Calculated properties

A surface Zr atom (bonded to 6 O, and to N of the adsorbate; 1.3 Å below the adsorbate-free surface's top heavy atom) beside the adsorbed product of the step O-H* + O-Zr(C5H5)(NMe2)2* → (O)2Zr(C5H5)(NMe2)* + HNMe2 (earlier: ZrCp(NMe2)3 binds at O-H and loses NMe2 as HNMe2) on hydroxylated monoclinic ZrO2(-111), with 4.5 bridging OH per nm² (coverage 0.75 per nm²) was studied in PBEsol ΔSCF on r²SCAN+rVV10 geometries (remark: its lab check passed, but had no case like this; the product may have lower forms; less sure for a transition metal in a compound), where its Zr 3d5/2 core-level shift with respect to the substrate line equals -0.01 eV.